DFT results

crystal	symmetry	system	functional	remark	result	experimental value
GeSi3C6	R3m, rhombohedral	at 0.5 GPa	GFN1-xTB (tight binding)	-	calculated band gap 0.0 eV	-
Sn2Al5	I4/mmm, tetragonal	-	DFT (PBE)	-	volume 20 Å³/atom	-
GaAlBi2	P3m1	-	PBE+D3	-	calculated band gap 0.0 eV	-
GeSi2N4	R3m, rhombohedral	ε = +2.4% along [1-100], all other strain components zero	HSE06@PBE	-	calculated band gap 3.5 eV	-
MgZnHf2O6	R3, rhombohedral	at 6 GPa	DFT (r2SCAN)	doubtful	volume 11 Å³/atom	-
CdI2-type PdTe2	-	biaxially strained by +2.4% in the (0001) plane	CHGNet 0.3.0 (machine-learned potential)	without LO-TO splitting	top optical phonon 145 cm-1	-
half-Heusler YNiBi	F-43m	+3% biaxial strain in the (001) plane	DFT (PBEsol)	-	lowest optical phonon at the zone centre (negative if imaginary) 131.1 cm⁻¹	-
SnGeC3	R3m, rhombohedral	-	PET-OMat-S (machine-learned potential)	-	lowest optical phonon at the zone centre (negative if imaginary) 65.60 cm⁻¹	-
AlGa3P4	P-43m, cubic	biaxially strained by -3% in the (001) plane	HSE06@PBE	-	calculated band gap 1.9 eV	-
HfTi3O8	Cm, monoclinic	biaxially strained by -2.25% in the (001) plane	GFN1-xTB (tight binding)	-	mean electron mass 2.07 m_e	-
Ti2AuCuSi4	P-4m2, tetragonal	at 10 GPa	DFT (r2SCAN)	-	volume 14 Å³/atom	-
Ga2AlP2Sb	Imm2, orthorhombic	biaxially strained by -2.25% in the (001) plane	DFT (PBEsol)	-	volume 22 Å³/atom	-
demicheleite-(Cl) (BiSCl)	Pnma	-1.5% uniaxial strain along [010]	r²SCAN+rVV10	-	hole mass (harmonic mean over directions) 0.691 m_e	-
NaTaO3	R-3, rhombohedral	-	HSE06@PBE	-	calculated smallest direct gap 6.734 eV	NaTaO3 (perovskite, Pnma): band gap = 4.0 eV (approximate)
MgZnSi2O6	Cm	-	MACE-MPA-0 (machine-learned potential)	-	lowest optical phonon at the zone centre (negative if imaginary) -43.93 cm⁻¹	-
Sc3InN4	C2/c, monoclinic	-	SevenNet-0 (machine-learned potential)	-	energy relative to the C2/m order with 42% unlike pairs 0.816 meV/atom	-
VNb2WC4	Pmm2, orthorhombic	with the lattice vectors of TaNb2WC4	SCAN	-	density of states within about 0.2 eV of the Fermi level 0.675 states/eV per atom	-
TiW	Pm-3m, cubic	-	DFT (PBE)	without LO-TO splitting	top optical phonon 239 cm-1	-
Ti8Si5Ge3	Cm, monoclinic	at 4 GPa	DFT (PBE)	-	lattice constant a 9.852 Å; lattice constant b 7.776 Å; lattice constant c 6.581 Å; density 5.111 g/cm³; mean distance to the nearest neighbour 2.514 Å; shortest distance from Ti to its first shell of neighbours 2.489 Å	-
SrAl4	I4/mmm, tetragonal	-	DFT (PBEsol)	-	volume 22 Å³/atom	-
Hf2Ge	I4/mcm	+3% biaxial strain in the (100) plane	DFT (PBEsol)	-	volume 19 Å³/atom	-
ZrGeSi2O8	P3m1, trigonal	-	DFT (PBEsol)	-	hole mass (harmonic mean over directions) 2.049 m_e	-
NaLaZr2O6	P4/mmm	-	MACE-MPA-0+D3(BJ) (machine-learned potential)	-	elastic constant C44 44.48 GPa; Poisson's ratio (Hill average) 0.323; longitudinal speed of sound in a polycrystal 7.143 km/s; transverse speed of sound in a polycrystal 3.656 km/s; elastic Debye temperature 504.1 K	-
NiAl7	Cmmm, orthorhombic	uniaxial strain ∥ [100]: -3%	DFT (PBE)	-	longest distance from Al to its first shell of neighbours 3.233 Å; mean transverse strain 1.259 %	-
MnCoPt2	Pmmm, orthorhombic	ε = -3.6% along [100], all other strain components zero	DFT (PBEsol)	doubtful	energy relative to the unstrained cell 25.93 meV/atom	-
HfZr2S3Se3	P3m1, trigonal	uniaxial strain ∥ [11-20]: -3%	GW (G0W0@PBE)	-	calculated smallest direct gap 1.776 eV	-
ZrTlAlAs2	P-4m2, tetragonal	-	DFT (PBEsol)	-	energy of formation -0.2 eV/atom	-
BaSrZr2O6	Amm2	-	GW (G0W0@PBE)	-	calculated band gap 4.8 eV	-
SnMoTe4	P2/m, monoclinic	-	DFT (LDA)	-	volume 28 Å³/atom	-
B1 NbC	-	-	PET-OMat-S (machine-learned potential)	-	bulk modulus 284 GPa	bulk modulus = 296 GPa
VSi3	Pm-3n, cubic	-	SevenNet-l3i5 (machine-learned potential)	-	energy of formation -0.2 eV/atom	-
ZnCNi3	Pm-3m, cubic	-	PET-OMat-S (machine-learned potential)	-	volume 11 Å³/atom	-